| compound | system | theory | clamped-ion piezoelectric constant e33 [C/m²] | internal-strain part of the piezoelectric constant e33 [C/m²] | clamped-ion elastic constant C33 [GPa] |
|---|---|---|---|---|---|
| polar orthorhombic (Pca21) Hf0.5Zr0.5O2 with Sn on 6.25% of the cation sites | (001) film at -2% biaxial strain, one quasi-random Hf15Zr15Sn2O64 cell, single domain, axis 1 the long one and 3 along the polarization as counted from fluorite | r²SCAN+rVV10 | 0.66 | -1.68 | 452 |